Simulation summary

An O atom (bonded to 2 Ga and 1 Zn at 1.84 to 2.05 Å) in reduced-density amorphous InGaZnO$_{4}$ (ρ = 5.53 g cm⁻³) (defect-free, quenched sample 4) was studied in LAK on r2SCAN geometries (remark: such values missed their lab check; a learned potential made the glass), where its C_Q(¹⁷O) equals 4.54 MHz.